Simulation summary

## TiHfO2S2 in Cmmm
GGA-PBEsol results
lattice parameter a: 6.678 Å
b: 8.650 Å
lattice constant c: 3.151 Å
volumetric mass density: 5.884 g cm⁻³
mean distance to the closest neighbouring atom: 2.159 Å
shortest center-to-vertex distance in the O coordination polyhedron: 1.995 Å

## ZrTiNbN3 in Imm2
GGA-PBE results
lattice parameter a: 3.121 Å
b: 4.433 Å
lattice constant c: 9.434 Å
volumetric mass density: 6.972 g cm⁻³
mean distance to the closest neighbouring atom: 2.179 Å
shortest center-to-vertex distance in the N coordination polyhedron: 2.130 Å

## NiZr2 in I4/mcm, at a pressure of 4.5 GPa
GGA-PBEsol results
lattice parameter a: 6.361 Å
lattice constant c: 5.078 Å
volumetric mass density: 7.795 g cm⁻³
mean distance to the closest neighbouring atom: 2.646 Å
shortest center-to-vertex distance in the Ni coordination polyhedron: 2.539 Å
longest Ni–neighbour distance in the first coordination sphere: 2.700 Å
expt.: NiZr2 (CuAl2 (C16) type, I4/mcm) at ambient pressure: a = 6.483, c = 5.267 Å (298 K); NiZr2 (I4/mcm) at ambient pressure: density 7.234 g/cm³ (single crystal, 293 K)

## ordered In0.75Ga0.25P in Pmmm
GGA-PBEsol results
lattice parameter a: 3.787 Å
b: 3.805 Å
lattice constant c: 11.07 Å
volumetric mass density: 5.603 g cm⁻³
mean distance to the closest neighbouring atom: 2.702 Å

## NbTi2N3 in P-3m1, biaxial ε∥ = -0.5%, (0001) plane
GGA-PBE results
lattice parameter a: 3.021 Å
lattice constant c: 7.536 Å
volumetric mass density: 6.429 g cm⁻³
mean distance to the closest neighbouring atom: 2.133 Å
shortest center-to-vertex distance in the Nb coordination polyhedron: 2.200 Å
longest Nb–neighbour distance in the first coordination sphere: 2.200 Å

## SnZn2GeN4 in Pc, biaxial ε∥ = -0.5%, (010) plane
GGA-PBE results
lattice parameter a: 5.372 Å
b: 6.695 Å
lattice constant c: 5.670 Å
volumetric mass density: 6.157 g cm⁻³
mean distance to the closest neighbouring atom: 1.965 Å
shortest center-to-vertex distance in the Zn coordination polyhedron: 2.027 Å

## NbVSiN in R3m, at a pressure of 3 GPa
r²SCAN results
lattice parameter a: 2.966 Å
lattice constant c: 19.46 Å
volumetric mass density: 6.250 g cm⁻³
mean distance to the closest neighbouring atom: 2.187 Å
shortest center-to-vertex distance in the V coordination polyhedron: 1.966 Å
longest V–neighbour distance in the first coordination sphere: 1.966 Å

## GeZnSSe in P-6m2, at a pressure of 1.5 GPa
rev-vdW-DF2 results
lattice parameter a: 3.783 Å
lattice constant c: 16.19 Å
volumetric mass density: 4.121 g cm⁻³
mean distance to the closest neighbouring atom: 2.405 Å
shortest center-to-vertex distance in the Zn coordination polyhedron: 2.218 Å
longest Zn–neighbour distance in the first coordination sphere: 2.218 Å

## MnFeNi in I4mm
GGA-PBEsol results
remark: doubtful
lattice parameter a: 2.432 Å
lattice constant c: 10.58 Å
volumetric mass density: 8.993 g cm⁻³
mean distance to the closest neighbouring atom: 2.430 Å
shortest center-to-vertex distance in the Ni coordination polyhedron: 2.432 Å
longest Ni–neighbour distance in the first coordination sphere: 2.482 Å

## Ru2GeSi in Pmn21, +0.5% biaxial strain in the (001) plane
GGA-PBEsol results
lattice parameter a: 2.989 Å
b: 5.890 Å
lattice constant c: 6.343 Å
volumetric mass density: 9.006 g cm⁻³
mean distance to the closest neighbouring atom: 2.461 Å
shortest center-to-vertex distance in the Ru coordination polyhedron: 2.441 Å

## PtTe2 in P-3m1
GGA-PBEsol results
lattice parameter a: 4.042 Å
lattice constant c: 5.143 Å
volumetric mass density: 10.27 g cm⁻³
mean distance to the closest neighbouring atom: 2.695 Å
expt.: a = 4.026, c = 5.221 Å (Cd(OH)2 type, 293 K, X-ray powder diffraction), density 10.16 g/cm³ (moncheite)

## BaPbHfZrO6 in Pmmm
GGA-PBEsol results
lattice parameter a: 4.153 Å
b: 5.870 Å
lattice constant c: 5.871 Å
volumetric mass density: 8.240 g cm⁻³
mean distance to the closest neighbouring atom: 2.247 Å

## ZrTi3V2N6 in Pmm2, +1.6% biaxial strain in the (001) plane
GGA-PBEsol results
lattice parameter a: 3.038 Å
b: 4.313 Å
lattice constant c: 8.872 Å
volumetric mass density: 6.009 g cm⁻³
mean distance to the closest neighbouring atom: 2.092 Å
shortest center-to-vertex distance in the N coordination polyhedron: 2.041 Å

## Y2GeSiO7 in Cm, uniaxial [001] strain of +2%
GGA-PBEsol results
lattice parameter a: 6.879 Å
b: 8.967 Å
lattice constant c: 4.943 Å
volumetric mass density: 4.349 g cm⁻³
mean distance to the closest neighbouring atom: 1.785 Å
shortest center-to-vertex distance in the Y coordination polyhedron: 2.202 Å

## VGaC2 in Cm
GGA-PBEsol results
lattice parameter a: 25.95 Å
b: 3.278 Å
lattice constant c: 5.570 Å
volumetric mass density: 5.081 g cm⁻³
mean distance to the closest neighbouring atom: 1.901 Å
cell angle beta (conventional cell): 93.68 °

## ordered Zr0.5Ti0.5N in P-6m2
GGA-PBEsol results
lattice parameter a: 3.046 Å
lattice constant c: 5.252 Å
volumetric mass density: 6.574 g cm⁻³
mean distance to the closest neighbouring atom: 2.175 Å